DFT results

Formula & Symmetry & System & Theory & Remark & Energy of formation [eV] \\
\hline
PtNi2Cu3Al6 & P4mm & neutral Al vacancy (site 1 of 6), 48-atom supercell, referenced to the pure elements & PBEsol & - & 1.88 \\
Cd4Hg3S6Se & R3m & neutral S vacancy (site 1 of 6), 42-atom supercell, referenced to the pure elements & HSE06 & doubtful: it includes the strain energy of another functional's geometry & 3.00 \\
Ga3Al5As7Sb & Cm & neutral Al-on-As antisite defect (site 6 of 7), 32-atom supercell, referenced to the pure elements & r2SCAN & - & 3.94 \\
La2CdZnAs2O2 & P-4m2 & neutral As-on-Zn antisite defect, 32-atom supercell, referenced to the pure elements & PBEsol & - & 2.17 \\
Ti5InBi2 & C2/c & neutral Bi vacancy, 32-atom supercell, referenced to the pure elements & PBEsol & - & 1.89 \\
MgAu5As & P4/mmm & neutral As vacancy, 28-atom cell, from the pure elements & MACE-MPA-0 (machine-learned potential) & - & 0.24 \\
MgLa14Bi & P4/mmm & neutral La vacancy (site 1 of 5), 32-atom supercell, referenced to the pure elements & HSE06 & doubtful: it includes the strain energy of another functional's geometry & 1.39 \\
PtAu15 & P-6m2 & neutral Pt-on-Au antisite defect (site 5 of 5), 32-atom cell, Pt-rich growth conditions & PBEsol & - & 0.17 \\